{"formula": "Ba3Si8Sr", "sg": "R32, No. 155", "xc": "PET-OMAD-S (machine-learned potential)", "bulk modulus [GPa]": 53}
{"formula": "Al4As2GaN3", "sg": "R3m, No. 160", "xc": "DFT-LDA", "V/N [Å^3/atom]": 14.0}
{"formula": "chalcopyrite-type P2SiZn", "case": "-3% uniaxial strain along [110], other dimensions held", "measured": "unstrained P2SiZn (I-42d): smallest direct gap = 3.03 eV (80 K, thermoreflection)", "xc": "HSE12s", "computed lowest direct bandgap [eV]": 1.897, "E_strained − E_unstrained [meV/atom]": 10.02, "σ_uniaxial (tensile > 0) [GPa]": -5.742}
{"formula": "Al2AsIn2N2P", "sg": "Cm, No. 8", "xc": "DFT-LDA", "remark": "doubtful: it includes the strain energy of another functional's geometry", "mixing energy relative to In4N2PAs and Al4N2PAs in the Cm structure [meV/atom]": 2.090}
{"formula": "LaAu2B2C", "sg": "I4/mmm", "xc": "GGA-PBEsol", "remark": "without LO-TO splitting", "highest Γ-point phonon frequency [cm^-1]": 1395}
{"formula": "CdGaSSb", "sg": "R3m, No. 160", "case": "-2.4% biaxial strain in the (11-20) plane", "xc": "MS-PBEl", "E_strained − E_unstrained [meV/atom]": 10.51, "direction-averaged in-plane stress σip (positive for tension) [GPa]": -2.577}
{"formula": "Pt10InGa", "sg": "C2/m", "xc": "optB86b-vdW", "remark": "doubtful: it includes the strain energy of another functional's geometry", "mixing energy relative to Pt5In and Pt5Ga in the Cmmm structure [meV/atom]": 7.134}
{"formula": "Ca3N2", "sg": "P-3m1, No. 164", "case": "-2.4% biaxial strain in the (10-10) plane", "measured": "unstrained Ca3N2 (α, anti-bixbyite, Ia-3): band gap = 1.55 eV", "xc": "r²SCAN+D3(BJ)-ATM", "computed lowest direct bandgap [eV]": 2.614}
{"formula": "Ca4Cl3I5", "sg": "Cm, No. 8", "xc": "HSE06+D3(BJ)", "mh* (harmonic average over directions) [m0]": 0.874, "Hill shear modulus [GPa]": 7.80, "Young's modulus E in the Hill approximation [GPa]": 20.24, "highest Gamma-point phonon wavenumber of the calculated cell [cm^-1]": 258.8, "mixing energy relative to CaI2 and CaCl2 in the R-3m structure [meV/atom]": 18.16, "Poisson's ratio (Voigt–Reuss–Hill average)": 0.297}
{"formula": "AuBa2Sb", "sg": "Fm-3m, No. 225", "xc": "r2SCAN meta-GGA", "V/N [Å^3/atom]": 35.3}
{"formula": "Au4Nb", "sg": "I4/m, No. 87", "xc": "HSE06 hybrid DFT", "V/N [Å^3/atom]": 17.3}
{"formula": "AlGa3PSb3", "sg": "Cm, No. 8", "case": "-1% biaxial strain in the (010) plane", "xc": "r2SCAN meta-GGA", "V/N [Å^3/atom]": 26.2}
{"formula": "isokite (CaFMgO4P)", "xc": "WC", "enthalpy of formation [eV atom⁻¹]": -3.13}
{"formula": "NbPd2Pt", "sg": "P4/mmm, No. 123", "xc": "r²SCAN+SOC", "electronic DOS in a window of about ±0.2 eV centered on the Fermi energy [states/eV per atom]": 1.304}
{"formula": "AgO2RbZn", "sg": "I4mm, No. 107", "xc": "N12", "electronic DOS in a window of about ±0.2 eV centered on the Fermi energy [states/eV per atom]": 0.095, "Hill shear modulus [GPa]": 8.99, "Young's modulus E in the Hill approximation [GPa]": 24.99, "stiffness matrix element C11 [GPa]": 60.19, "stiffness matrix element C12 [GPa]": 30.60, "stiffness matrix element C13 [GPa]": 16.36}
{"formula": "LaNiZnAl", "sg": "R3m", "xc": "r2SCAN meta-GGA", "a-axis lattice constant [Å]": 4.276, "lattice parameter c [Å]": 15.20, "crystal density [g/cm³]": 6.001, "average nearest-neighbor distance [Å]": 2.581}